DFT results

In5P2As3 [Cm]
functional: r²SCAN+D3(BJ)-ATM
mean electron mass: 0.04 electron masses

KCaBiI6 [P312]
functional: r²SCAN
mean electron mass: 1.06 electron masses

MgZnO2 [R3m], +2% (0001) biaxial strain
functional: GLLB-SC
mean electron mass: 0.32 electron masses

LaScIn2N4 [C2/m]
functional: GGA-PBEsol
mean electron mass: 0.22 electron masses